Formula & Space group & System & Functional & Remark & Result \\
\hline
trigonal Ti2ZrHfS8 & P3m1 & uniaxial strain ∥ [11-20]: -3%, transverse dimensions constant & HISS & - & calculated energy gap 1.2 eV \\
monoclinic Al3InN2As2 & Cm & constrained to the GaAl3N2As2 lattice & HSE06 & - & electronic DOS in a window of about ±0.2 eV centered on the Fermi energy 0.012 states/eV per atom \\
rhombohedral Zn2RbBO3Cl2 & R32 & - & PBEsol & - & θD from elastic constants 261.9 K \\
PbO2 & C2/m & - & r2SCAN & doubtful: the gap is so narrow that the bands may be crossed or inverted & calculated direct gap Eg,dir 0.163 eV \\